DFT results

F_O in amorphous In-Ga-Zn-O (In:Ga:Zn = 3:2:1) was studied in DD-PBE0 (remark: a learned potential made the glass; not checked against measurements; a lower hop is often missed; one hop doesn't show how mobile it is), where its site-to-site standard deviation of the lowest single-hop migration barrier of F in charge state +1 equals 0.52 eV.
Within HSE06 (relaxed in HSE06), interstitial F in amorphous In-Zn oxide (In:Zn = 1:2) (remark: a learned potential made the glass; not checked against measurements; a lower hop is often missed; one hop doesn't show how mobile it is) is found to have a site-to-site standard deviation of the lowest single-hop migration barrier of F in charge state -1 of 0.38 eV.